| Compound | Space group | Case | Method | Remark | Result | expt. |
|---|---|---|---|---|---|---|
| I1 K8 Sb4 Se15 Y4 | Cm, No. 8 | - | DFT (r2SCAN) | - | calculated widest band gap in the vicinity of the Fermi level 1.656 eV; calculated gap between the highest occupied and lowest unoccupied levels 0.000 eV | - |
| indium gallium antimonide (InGa6Sb7) | R3m, No. 160 | point defect In(Sb)^{0} (site 3 of 7), supercell size: 42 atoms | DFT-LDA | - | calculated gap between the highest occupied and lowest unoccupied levels 0.000 eV | - |
| tantalum tungsten nitride (TaW3N4) | Pmm2, No. 25 | point defect H(i)^{0}, supercell size: 32 atoms | DFT (r2SCAN) | - | electronic density of states near the Fermi level (within about 0.4 eV) 0.393 states/eV per atom | - |
| cubic SrTiO3 | Pm-3m | Se substituting for O, 1 in 24 | r2SCAN+rVV10 | doubtful: the cell's symmetry or starting geometry may have kept it from a lower structure | ΔE_sub 6.59 eV | - |
| MgNbOsGa intermetallic | F-43m, No. 216 | - | DFT (PBEsol) | - | reciprocal of the direction-averaged inverse hole effective mass 0.463 m_e; arithmetic mean of the Voigt and Reuss shear moduli 64.61 GPa; Hill-averaged Young's modulus 173.3 GPa; elastic stiffness coefficient c11 217.8 GPa; elastic stiffness coefficient c12 164.5 GPa | - |
| β-GaS | P63/mmc | - | rev-vdW-DF2 | - | lattice constant a 3.605 angstrom; c lattice constant 15.40 angstrom; density 3.901 g cm⁻³; mean nearest-neighbour (NN) spacing 2.349 angstrom; average nearest-neighbor distance around Ga (CN = 4) 2.375 angstrom | a = 3.585 Å (GaS type), density 3.86 g/cm³ (hexagonal (lamellar)) |
| AgInBi intermetallic | Immm, No. 71 | (001) surface, d_slab = 5.9 Å | PET-OMAD-S (machine-learned potential) | - | surface energy per unit area 0.73 J m⁻² | - |
| Cl1 Cs2 H1 O1 | P2_1/m, No. 11 | - | revTPSS | - | calculated direct gap E_g,dir 4.097 eV | - |
| pyrite platinum pernitride | - | point defect Au(Pt), 1 out of 8 | hybrid DFT (HSE06) | - | ΔE_sub 3.91 eV | - |
| CrPd3 intermetallic | Pm-3m, No. 221 | - | PBEsol+DMFT | - | calculated VBM–CBM gap 0.00 eV | - |
| MoPAs | C2/m | (110) surface, 11.8 Å film | DFT (PBEsol) | - | surface energy per unit area 1.49 J m⁻² | - |
| hafnium vanadium tantalum germanide (HfVTa2Ge2) | I4mm, No. 107 | - | DFT (r2SCAN) | - | electronic density of states near the Fermi level (within about 0.4 eV) 0.496 states/eV per atom; arithmetic mean of the Voigt and Reuss shear moduli 49.42 GPa; Hill-averaged Young's modulus 134.9 GPa; elastic stiffness coefficient c11 203.2 GPa; elastic stiffness coefficient c12 182.2 GPa; elastic stiffness coefficient c13 101.5 GPa | - |
| SrMgZn2 intermetallic | R-3m, No. 166 | (11-20) surface, d_slab = 9.2 Å | DFT (r2SCAN) | - | electronic density of states near the Fermi level (within about 0.2 eV) 0.538 states/eV per atom | - |
| NbAu2 intermetallic | P6/mmm, No. 191 | point defect Pb(Nb), 1 out of 9 | hybrid DFT (HSE06) | - | electronic density of states near the Fermi level (within about 0.4 eV) 0.369 states/eV per atom | - |
| Ge1 Si1 Sn2 | P2_1/m, No. 11 | - | SevenNet-0+D3(BJ) (machine-learned potential) | - | Debye temperature Θ_D from the average sound velocity 173.6 K | - |
| Cs2SrZn2Se4 | C2/m | (010) surface, 8.5 Å film | WC | - | electron affinity 2.18 eV | - |
| Sc2Rh5CuB2 | P4/mbm | C substituting for B, 1 in 8 | DFT (r2SCAN) | - | ΔE_sub 1.76 eV | - |
| Co6GaAl5 intermetallic | Cmmm, No. 65 | (010) surface, d_slab = 12.0 Å | DFT-LDA | - | electronic density of states near the Fermi level (within about 0.2 eV) 0.541 states/eV per atom | - |
| cesium ruthenium arsenide (CsRu2As2) | I4/mmm, No. 139 | - | DFT (PBEsol) | - | mean atomic volume 23.3 A^3/atom | - |
| aluminum niobate | F-43m, No. 216 | point defect V(Nb)^{0}, pure-element reservoirs, 24-atom supercell | SCAN | doubtful: it includes the strain energy of another functional's geometry | E_f 20.35 eV | - |
| nickel tungstate(010) | P2_1/c, No. 14 | d_slab = 4.7 Å | DFT (PBEsol) | - | net spin moment 0.33 μB per atom | - |
| Ag5Cu2Al7 intermetallic | P-6m2, No. 187 | point defect Hg(Al) (site 4 of 4), 3.57% Hg substitution | HISS | doubtful: differences from other cells or methods may come from unequal k-meshes, smearings or other settings | electronic density of states near the Fermi level (within about 0.4 eV) 0.181 states/eV per atom | - |
| In4 S3 Se3 | Cm, No. 8 | point defect V(In)^{0} (site 3 of 4), supercell size: 30 atoms | hybrid DFT (HSE06) | - | mean radial displacement of the defect's first coordination shell (positive outward) -0.305 angstrom; maximum atomic displacement in the host lattice 1.483 angstrom | - |
| calcium magnesium telluride (Ca5MgTe6) | C2/m, No. 12 | - | hybrid DFT (HSE06) | - | reciprocal of the direction-averaged inverse hole effective mass 0.331 m_e | - |
| S1 Te1 W1 | - | point defect S(W)^{0} (6-fold site) in a sheet, supercell size: 36 atoms | optB86b-vdW | - | electron affinity 4.35 eV | - |
| iridium tin phosphide (Ir4SnP11) | P1, No. 1 | long dopant–dopant distance | hybrid DFT (HSE06) | doubtful: it includes the strain energy of another functional's geometry | pair interaction energy (negative = attractive) -0.143 eV | - |
| yttrium hafnium nitride (Y5HfN6) | C2/m, No. 12 | (010) surface, d_slab = 10.1 Å | optB88-vdW | - | electronic density of states near the Fermi level (within about 0.2 eV) 0.263 states/eV per atom | - |
| Co2Pd2Ni3 intermetallic | Imm2, No. 44 | - | DFT (PBEsol) | - | electronic density of states near the Fermi level (within about 0.2 eV) 1.104 states/eV per atom; spin polarization ratio near the Fermi energy -73.74 %; arithmetic mean of the Voigt and Reuss shear moduli 98.25 GPa; Hill-averaged Young's modulus 256.4 GPa; maximum atom-resolved spin moment 1.885 μB; Poisson's ratio ν_H in the Hill approximation 0.305 | - |
| PtPdCuSn intermetallic | I-4m2, No. 119 | point defect Co(Pt), 1 out of 8 | hybrid DFT (HSE06) | doubtful | ΔE_sub 1.95 eV | - |
| HfRhPtIn intermetallic | I-4m2, No. 119 | - | v2-sregTM | - | electronic density of states near the Fermi level (within about 0.2 eV) 0.321 states/eV per atom; ⟨v_F⟩ 3.016 10⁵ m/s | - |
| Ba2AlNbO6 | Fm-3m | Mo substituting for Nb, 1 in 4 | TM | - | total spin moment m_s of the cell 0.997 μB; maximum atom-resolved spin moment 0.766 μB | - |
| cadmium mercury sulfide (Cd3HgS4) | Amm2, No. 38 | - | MS2 | - | mean atomic volume 25.6 A^3/atom | - |